Calculations on CdHg2ZnS4 [P3m1] with DFT (PBEsol) (remark: without LO-TO splitting) yield a highest Γ-point phonon frequency of 317 cm^-1.
With PET-OMat-S (machine-learned potential), we obtain for the (010) surface of orthorhombic V<sub>3</sub>Cr [No. 71] (film thickness 4.1 Å) a specific surface energy of 2.57 J/m2.
Calculations on the (001) surface of Sr5Ca2 [C2/c] (5.3 Å film) with r2SCAN meta-GGA yield a D(E) averaged from about 0.2 eV below to about 0.2 eV above E<sub>F</sub> of 1.139 states/eV per atom.
Calculations on a neutral Y-on-Zn antisite in Y3Zn2Ga [P4/mmm] (24-atom cell, from the pure elements) with HSE06 hybrid DFT (remark: doubtful: it includes the strain energy of another functional's geometry) yield an E<sub>form</sub> of 2.44 eV.